Calculated properties

Task: estimate the r2SCAN on HSE06 geometries result for Ga on Si's site next to a vacancy of Si in diamond cubic Si (space group Fd-3m) (charge -1, spin 1, about C3v symmetry, nucleus: Si with 4 Si at 2.36 to 2.37 Å, 3.98 Å from the atom with the most spin, mean of 3 alike) (remark: the isotropic part lacks core polarization).
Answer: ²⁹Si a_iso -11.5 MHz and axial component b of the ²⁹Si hyperfine tensor (A∥ = a + 2b) -1.65 MHz

Task: estimate the PBEsol on HSE06 geometries result for As substituting for N (As_N) in β-trisilicon tetranitride (space group P6₃/m, no. 176) (charge -3, spin 1/2, on the N site with 3 Si at a mean 1.74 Å, about C1 symmetry, nucleus: Si with 4 N at 1.71 to 1.75 Å, 3.44 Å from the atom with the most spin) (remark: this charge is never the stable one; the isotropic part lacks core polarization).
Answer: ²⁹Si a_iso -12.7 MHz and axial component b of the ²⁹Si hyperfine tensor (A∥ = a + 2b) -1.27 MHz